First-principles data

formula  space group  functional  result
LaEuGa3O7  Cmm2  r²SCAN  net spin moment 0.58 μ_B/atom
Ca7NbSi2N9  P21/m  r²SCAN  mean Bader effective charge QB of Ca 1.48 e; mean Bader effective charge QB of Nb 2.25 e; mean Bader effective charge QB of Si 3.09 e; mean Bader effective charge QB of N -2.08 e
Ba4RhAu  P21/c  r²SCAN  ωp 1.76 eV; rms band velocity at the Fermi level 3.69 ×10⁵ m/s; interconnect figure of merit ρλ 60.6 ×10⁻¹⁶ Ω m²; ωp,min 1.68 eV; max. plasma freq. 1.80 eV; product of resistivity and electron mean free path along the most favourable axis 57.1 ×10⁻¹⁶ Ω m²
YZnGa  P-6m2  r²SCAN  atomic volume 20.1 Å³/atom
YAuSi  Pmmm  r²SCAN  electron occupation of the 4d subshell per yttrium atom 2.1; normalized first moment of the occupied Y 4d projected density of states about EF -2.80 eV; electron occupation of the 5d subshell per gold atom 9.5; normalized first moment of the occupied Au 5d projected density of states about EF -5.55 eV; electron occupation of the 3p subshell per silicon atom 3.2; normalized first moment of the occupied Si 3p projected density of states about EF -3.38 eV
NaMg3(HPO4)2(PO4)  C2/c  r²SCAN  atomic volume 10.0 Å³/atom
Sr2Pd4AgGa3  P-4m2  r²SCAN  atomic volume 20.3 Å³/atom
Ca7Ge3N2  Cmmm  r²SCAN  unscreened Drude plasma energy 1.89 eV; lowest principal unscreened plasma frequency 0.46 eV; lowest plasmon energy ħω_pl 7.87 eV; solar absorptance at zero transmittance 64 %; visible light transmission (VLT) through a 10 nm film 39 %; hyperbolic bandwidth 0.27 eV